First-principles data

Compound; Symmetry; Case; Theory; EA [eV]; measured
orthorhombic SrSnO3; Pnma; (001) surface, 5.8 Å film; DFT-PBE; 3.32; -
LiNbO3 (lithium niobate); #15; (001)-oriented surface, d_slab = 4.9 Å; DFT (r2SCAN); 3.13; LiNbO3 (R3c): electron affinity = 1.5 eV
hexagonal lanthana; #164; (0001)-oriented surface, d_slab = 12.1 Å; DFT-PBEsol; 1.54; La2O3 (P-3m1): electron affinity = 1.9 eV
AuBiO3; #40; (010)-oriented surface, d_slab = 13.2 Å; DFT-PBEsol; 4.62; -